Simulation summary

LDA gives tetragonal Al3CuPtRu in I4/mmm (remark: doubtful: it includes the strain energy of another functional's geometry) a mixing enthalpy with respect to P4/mmm Ru2CuAl3 and P4/mmm Pt2CuAl3 of -42.05 meV atom⁻¹.